DFT results

crystal, space group, theory, result
Dy2OS2, P21/c, r2SCAN, average partial charge on dysprosium by Bader partitioning 2.05 e; average partial charge on oxygen by Bader partitioning -1.41 e; average partial charge on sulfur by Bader partitioning -1.34 e
Sr2Ir3ZnGe4, P-4m2, r2SCAN, average partial charge on strontium by Bader partitioning 1.40 e; average partial charge on iridium by Bader partitioning -1.16 e; average partial charge on zinc by Bader partitioning 0.24 e; average partial charge on germanium by Bader partitioning 0.11 e
Ca2CuSi3, Fmmm, r2SCAN, average partial charge on calcium by Bader partitioning 1.40 e; average partial charge on copper by Bader partitioning -0.60 e; average partial charge on silicon by Bader partitioning -0.73 e
Mg3HfNi4, P4/mmm, r2SCAN, average partial charge on magnesium by Bader partitioning 1.56 e; average partial charge on hafnium by Bader partitioning 1.43 e; average partial charge on nickel by Bader partitioning -1.53 e
LaAu2GaAl, I-4m2, r2SCAN, average partial charge on lanthanum by Bader partitioning 1.67 e; average partial charge on gold by Bader partitioning -1.81 e; average partial charge on gallium by Bader partitioning 0.33 e; average partial charge on aluminum by Bader partitioning 1.62 e
Zr6IrGa2, P-62m, r2SCAN, average partial charge on zirconium by Bader partitioning 0.99 e; average partial charge on iridium by Bader partitioning -2.59 e; average partial charge on gallium by Bader partitioning -1.68 e
La3Pd2Sn4, C2/m, r2SCAN, average partial charge on lanthanum by Bader partitioning 1.55 e; average partial charge on palladium by Bader partitioning -1.03 e; average partial charge on tin by Bader partitioning -0.65 e
CuInNpSe3, Cmcm, r2SCAN+rVV10, average partial charge on copper by Bader partitioning 0.32 e; average partial charge on indium by Bader partitioning 0.69 e; average partial charge on neptunium by Bader partitioning 1.84 e; average partial charge on selenium by Bader partitioning -0.95 e
Nd2Te4O11, C2/c, r2SCAN, average partial charge on neodymium by Bader partitioning 2.32 e; average partial charge on tellurium by Bader partitioning 2.35 e; average partial charge on oxygen by Bader partitioning -1.27 e
CaIrInSn, C2/m, r2SCAN, average partial charge on calcium by Bader partitioning 1.40 e; average partial charge on iridium by Bader partitioning -1.61 e; average partial charge on indium by Bader partitioning 0.08 e; average partial charge on tin by Bader partitioning 0.14 e
Sr3PbCl8, I4/mmm, r2SCAN+rVV10, average partial charge on strontium by Bader partitioning 1.65 e; average partial charge on lead by Bader partitioning 1.39 e; average partial charge on chlorine by Bader partitioning -0.79 e
Pb2In3SbS8, R3m, r2SCAN+rVV10, average partial charge on lead by Bader partitioning 1.05 e; average partial charge on indium by Bader partitioning 1.45 e; average partial charge on antimony by Bader partitioning 1.19 e; average partial charge on sulfur by Bader partitioning -0.96 e
FeMoF5, C2/c, r2SCAN+U, average partial charge on iron by Bader partitioning 1.62 e; average partial charge on molybdenum by Bader partitioning 2.21 e; average partial charge on fluorine by Bader partitioning -0.77 e
Y4IrAg, F-43m, r2SCAN, average partial charge on yttrium by Bader partitioning 1.18 e; average partial charge on iridium by Bader partitioning -2.93 e; average partial charge on silver by Bader partitioning -1.60 e
NaTlO2, R-3m, r2SCAN, average partial charge on sodium by Bader partitioning 0.87 e; average partial charge on thallium by Bader partitioning 1.51 e; average partial charge on oxygen by Bader partitioning -1.19 e
C10H10N8, P21/c, r2SCAN+rVV10, average partial charge on carbon by Bader partitioning 0.69 e; average partial charge on hydrogen by Bader partitioning 0.25 e; average partial charge on nitrogen by Bader partitioning -1.18 e